Formula & Symmetry & Theory & Result \\
\hline
Ba2SrTe3 & Immm & r2SCAN+rVV10 & me* along a 0.37 m_e; me*[001] 0.38 m_e; b-axis electron effective mass 0.40 m_e \\
Rb4TiO4 & P-1 & DFT (r2SCAN) & density-of-states mass of conduction electrons 0.56 m_e; effective conduction band density of states (300 K) 1e+19 cm⁻³; splitting between the lowest and second-lowest conduction bands 0.93 eV; effective mass (holes) 7.6 m_e; valence band DOS mass 7.1 m_e; 300 K effective density of valence-band states NV 4.8e+20 cm⁻³ \\